1. CrB-type VB: vdW-DF3-opt2 calculated VBM–CBM gap 0.00 eV [observed: band gap 0 eV (metallic, no gap)]
2. SiGe2P3 (space group P-1): HISS+SOC calculated VBM–CBM gap 0.83 eV
3. Cu2Fe2Co (space group P2/m): HSE06 calculated VBM–CBM gap 0.00 eV
4. Ge3As4 (space group I-43d), on the lattice of Zr3As4: r2SCAN calculated VBM–CBM gap 0.00 eV
5. Cs2SnH6 (space group Fm-3m): MGGAC calculated VBM–CBM gap 2.89 eV
6. Sn5SSe3Te (space group R3m): GW (G0W0@r²SCAN) (remark: doubtful) calculated VBM–CBM gap 0.32 eV
7. Ag5Sn (space group C2), -3% biaxial strain in the (100) plane: r²SCAN+SOC calculated VBM–CBM gap 0.00 eV
8. PbTiO3 (space group P21/m), +1.5% biaxial strain in the (100) plane: DD-PBE0+SOC calculated VBM–CBM gap 4.25 eV